Computed values

Compound; Space group; Case; Functional; Calculated smallest direct gap [eV]
PbS; -; sheet; HSE06; 2.924
Ga5InN6; Cm, #8; +2% uniaxial strain along [100]; PBE0@PBE; 2.973